[r2SCAN+rVV10] Y2Se in Cmcm, (011) surface: surface energy = 1.14 J/m²
[DFT (r2SCAN)] Ca2SiS4 in Pnma: depth of the self-trapped hole's level = 0.89 eV, hole self-trapping energy = 0.21 eV
[DFT (r2SCAN)] (102) GeLa2Ni4P3 surface in No. 99, without spin polarization: surface energy = 1.06 J/m²
[hybrid DFT (HSE06)] F6NiPt in No. 148: calculated least direct gap = 4.33 eV
[DFT (r2SCAN)] (010) O5SrTi2 surface in No. 59: surface energy = 0.92 J/m²
[r2SCANh] CaLi4P2 in No. 166: calculated band gap = 1.94 eV
[hybrid DFT (HSE06)] Mg7CoV8O16 in P-1: net moment = 0.00 μB per atom
[HSE06+D3] O7SeTe2 in No. 31: calculated band gap = 4.60 eV
[RPA, on RPBE's structures] (100) IrLaSi surface in No. 198: adsorption energy of CO in the RPA = -2.01 eV
[DFT (r2SCAN)] Mn2Pd3Sn in C2/m: shear modulus = 44 GPa, Young's modulus = 120 GPa
[DFT (r2SCAN)] LaNiO6RuSr in No. 7: bulk modulus = 162 GPa
[DFT (r2SCAN)] (102) As4CdIn2Si surface in No. 121 (remark: on (102), next to As and In): barrier to splitting adsorbed H2 in r2SCAN = 0.67 eV, barrier to splitting gaseous H2 in r2SCAN = 0.62 eV, energy of H2's fragments side by side in r2SCAN = -0.07 eV, transition-state energy for splitting H2 in r2SCAN = 0.62 eV